First-principles data

We ran DFT-r2SCAN on the (10-10) SiO2 surface (space group P3121) (α-quartz structure, 17.0 Å slab, relaxed in the 1×1 cell, a corrugated cut whose sides interlock by 1.15 Å, with O outermost on both sides, on one of the slab's two faces, for the outermost O atom) (remark: the slab may have begun to change phase, so it may depend on the thickness; may depend on the slab's thickness) and found that its nearest-neighbor O–Si distance (smaller of 2 distinct values) is 1.512 angstrom and its distance from oxygen to the closest silicon atom (greater of 2 distinct values) is 1.633 angstrom.

When an O interstitial defect (O_i) in NiSi (space group Pnma) (other low-lying O configuration, 3 Si nearest neighbours, Ni atoms displaced from ideal positions, 1.17 Å to nearest ideal Ni site) is calculated with DFT-r2SCAN, the shortest O-Si interatomic distance is 1.74 angstrom.